RhCo2Ni8 (space group C2/m), -2.4% biaxial strain in the (010) plane
functional: vdW-DF-cx
calculated band gap: 0.00 eV

tetragonal Sc2HfAs3 (space group I4/mmm, no. 139)
functional: HSE03
calculated band gap: 0.00 eV

C5H5N3O (space group P-1)
functional: LDA
calculated band gap: 2.03 eV

triclinic C10H6Te2 (space group P-1, no. 2)
functional: DD-r2SCANH
calculated band gap: 3.44 eV

trigonal HfPt2Se5Te (space group P3m1, no. 156), (0001) biaxial strain, ε = -0.75%
functional: r²SCAN
calculated band gap: 0.00 eV

trigonal BaZnO2 (space group P3_121, no. 152), (10-10) plane strained biaxially by -2.4%, remaining dimensions unchanged
functional: optB88-vdW
calculated band gap: 2.70 eV

tetragonal Au3Mg (space group I4/mmm, no. 139)
functional: revTPSS
calculated band gap: 0.00 eV

In4Ga2Se5S (space group P3m1)
functional: HSE06+D3
calculated band gap: 1.35 eV